First-principles data

Task: estimate the TASK result for V_C near the interface of SiO₂ on the polar faces of 4H-SiC (3.8 Å deep in 4H-SiC from interface 1, SiO₂ on the (0001) Si face, 4-fold Si-coordinated site) (remark: one site in one model; the same calculation in HSE06 missed its lab check).
Answer: effective electron correlation energy, U_eff, of the defect in charge state +1 0.27 eV, effective electron correlation energy, U_eff, of the defect in charge state 0 0.83 eV and effective electron correlation energy, U_eff, of the defect in charge state -1 0.03 eV

Q: What does HSE06 give for a-InGaZnO₄ (cooled at 270 K/ps) with interstitial O (at a site where it rests at charge 0 as a peroxide ion, with O bonded to Zn at 2.02 Å, Ga at 2.06 Å, and O bonded to Ga at 1.98 Å, Zn at 2.03 Å) (remark: a learned potential made the glass; not checked against measurements, and a related check on crystals missed; a single hole may be bound too weakly; one site in one model; includes a lasting rearrangement of the glass)?
A: The effective U parameter (correlation energy) is -0.25 eV.

Task: estimate the DD-PBE0 result for interstitial O in amorphous Ga-Zn-O with an Ga/Zn atomic ratio of 1/5 (local structure when q = 0: peroxide unit, one O bound to Ga/Zn/Zn at 1.94/2.05/2.23 Å, the other to Zn/Zn at 1.97/2.14 Å) (remark: a learned potential made the glass; not checked against measurements, and a related check on crystals missed; a single hole may be bound too weakly; one site in one model; a lower form of another sort isn't counted).
Answer: effective U parameter (correlation energy) -0.62 eV

Q: What does HSE06 (relaxed in HSE06) give for a substitutional nitrogen impurity (N_O) in amorphous In-Ga-Zn-O of composition In:Ga:Zn = 4:1:1 (O site originally coordinated by four In atoms at 2.05, 2.18, 2.26 and 2.46 Å) (remark: a learned potential made the glass; not checked against measurements, and a related check on crystals missed; one site in one model)?
A: The effective U parameter (correlation energy) is 0.32 eV.

Task: estimate the HISS result for oxygen interstitial (O_i) in a-In-Ga-Zn-O with In:Ga:Zn = 1:3:6 (at a site where it rests at charge 0 as a peroxide ion, with O bonded to Ga at 1.92 Å, Zn at 2.02 Å, and O bonded to Zn at 2.05 Å, Zn at 2.06 Å, In at 2.65 Å) (remark: a learned potential made the glass; not checked against measurements, and a related check on crystals missed; a single hole may be bound too weakly; one site in one model).
Answer: effective U parameter (correlation energy) -0.93 eV

Q: What does r2SCAN give for interstitial O in amorphous Ga-Zn-O with an Ga/Zn atomic ratio of 2/1 (peroxide configuration when the defect charge is 0, one O coordinated by two Ga (1.86, 1.92 Å), the other by Ga (2.04 Å) and Zn (2.11 Å)) (remark: a learned potential made the glass; not checked against measurements, and a related check on crystals missed; a single hole may be bound too weakly; one site in one model; a lower form of another sort isn't counted; the holes would rather be in the valence band)?
A: The effective U parameter (correlation energy) is -0.16 eV.

Task: estimate the HSE06 (relaxed in HSE06) result for a substitutional nitrogen impurity (N_O) in amorphous In-Ga-Zn-O of composition In:Ga:Zn = 10:1:1 (O site originally coordinated by four In atoms at 2.15, 2.15, 2.21 and 2.21 Å) (remark: a learned potential made the glass; not checked against measurements, and a related check on crystals missed; one site in one model).
Answer: effective U parameter (correlation energy) -0.11 eV

Task: estimate the HSE06 (relaxed in HSE06) result for a peroxy linkage formed by self-trapped holes (charge state +2) in an amorphous oxide of In and Ga in the atomic ratio 1:2 (on atoms at most a few Å from an O site at the VB maximum, starting bond distances to Ga/In/In = 1.80/2.13/2.20 Å) (remark: a learned potential made the glass; not checked against measurements, and a related check on crystals missed; one site in one model).
Answer: effective U parameter (correlation energy) -0.68 eV

Q: What does DD-PBE0 give for the molecular O₂ interstitial defect in amorphous InZnO (In/Zn = 1/1) (mean over sites next to voids) (remark: a learned potential made the glass; not checked against measurements, and a related check on crystals missed; the sites that gave a value needn't be typical)?
A: The effective U parameter (correlation energy) is 0.35 eV.

Task: estimate the HSE06 (relaxed in HSE06) result for N occupying the oxygen site in a-Ga₂O₃ (O site originally coordinated by three Ga atoms at 1.84, 1.84 and 1.91 Å) (remark: a learned potential made the glass; not checked against measurements, and a related check on crystals missed; one site in one model; may include the glass's own relaxation).
Answer: effective U parameter (correlation energy) 0.81 eV

Task: estimate the HSE06 (relaxed in HSE06) result for interstitial O in amorphous In-Ga-O with an In/Ga atomic ratio of 1/5 (site where the 0 charge state forms a peroxide anion, each O coordinated to two Ga, at 1.99 and 2.07 Å for one O and 1.88 and 2.34 Å for the other) (remark: a learned potential made the glass; not checked against measurements, and a related check on crystals missed; one site in one model; a lower form of another sort isn't counted).
Answer: effective U parameter (correlation energy) -0.47 eV

Q: What does TASK give for a missing Si atom near the interface of SiO₂ with Si(001) (model 3) (8.8 Å from interface 2 into the Si, bonded to 4 Si atoms) (remark: one site in one model; the defect moves or rebonds away from this site; the same calculation in HSE06 missed its lab check)?
A: The effective electron correlation energy, U_eff, of the defect in charge state 0 is 0.70 eV.

Task: estimate the HSE06 result for an interface-adjacent O vacancy for o-Hf₀.₅Zr₀.₅O₂(100) on a-SiO₂ (3.0 Å into the orthorhombic Hf₀.₅Zr₀.₅O₂ layer from interface 1, coordinated by 2 Hf plus 2 Zr) (remark: one site in one model; this method missed its lab check).
Answer: effective electron correlation energy, U_eff, of the defect in charge state 0 0.95 eV and effective electron correlation energy, U_eff, of the defect in charge state -1 0.09 eV

Task: estimate the r2SCAN result for interstitial H near the interface of Al2O3 on As-terminated In0.5Ga0.5As(001) (1.6 Å into the In0.5Ga0.5As from interface 2, the lower As-terminated (001) face of In0.5Ga0.5As against Al2O3, bonded to 1 As at charge +1, bonded to 1 As at charge -1) (remark: one site in one model; its depth differs with its charge; the same calculation in HSE06 missed its lab check).
Answer: effective electron correlation energy, U_eff, of the defect in charge state 0 -0.13 eV

Q: What does HSE06 give for a near-interface Si dangling bond backed by three Si, HfSiO₄ on Si(001) (0.7 Å inside the Si from interface 1, where its top (001) surface meets HfSiO₄) (remark: one site in one model; this method failed its lab check)?
A: The effective electron correlation energy, U_eff, of the defect in charge state 0 is 0.82 eV.

Task: estimate the HISS result for near-interface oxygen vacancy in a-Al₂O₃/a-SiO₂ (z = 5.2 Å into a-Al₂O₃ (z = 0 at interface 1), bonding neighbors: 4 Al) (remark: one site in one model; includes a wider rearrangement of the stack; not converged with the cell's size; the same calculation in HSE06 missed its lab check).
Answer: effective electron correlation energy, U_eff, of the defect in charge state 0 1.68 eV